Q: What does HSE06 give for Sr2Sc2O5 in P4/mmm (-2.25% biaxial strain in the (100) plane, other dimensions held)?
A: The calculated smallest valence-to-conduction band gap at the same k-point is 3.572 eV, the E(ε) − E(0) is 11.56 meV/atom and the mean biaxial stress (tension positive) is -6.026 GPa.

Task: estimate the HSE06 result for ordered SnSe0.5Te0.5 in No. 8 (+1% uniaxial strain along [100]).
Answer: calculated smallest valence-to-conduction band gap at the same k-point 1.058 eV

Task: estimate the GLLB-SC result for ordered Ga0.875Al0.125Te0.25Se0.75 in No. 156 (-1% uniaxial strain along [1-100]).
Answer: calculated smallest valence-to-conduction band gap at the same k-point 1.595 eV

Task: estimate the MVS result for kyanite (Al2SiO5) (-3.6% biaxial strain in the (100) plane, other dimensions held).
Answer: calculated smallest valence-to-conduction band gap at the same k-point 7.847 eV
When unstrained Al2SiO5 (kyanite, P-1) is measured, the band gap is 9.4 eV (300 K, normal-incidence specular reflectance).